Simulation summary

Formula, Space group, Functional, Remark, Minimum Cl-Cl distance [Å], d_min(Cl-Ti) [Å], Minimum Ti-Ti distance [Å]
orthorhombic Ti7Cl16, "Pnnm, No. 58", rev-vdW-DF2, open d shells are described poorly without a U, 3.280, 2.343, 2.792